First-principles data

Q: What does HSE06-D3(BJ)//r²SCAN+rVV10 with a CCSD(T) cluster correction give for the etch step (*O)3SiCl + HF(g) → (*O)2SiClF + *OH (HF breaking the Si-O back bond) on chlorine-covered α-cristobalite SiO2(101) at 4.9 Cl atoms/nm² (in-plane cell area of 1.63 nm²) (remark: r2SCAN+rVV10 missed its lab check on barriers)?
A: The activation barrier (from the adsorbed state) is 1.42 eV, the transition-state energy (relative to the separated reactants) is 1.24 eV, the reverse barrier is 0.58 eV and the overall barrier (largest rise from any state to a later one) is 1.42 eV.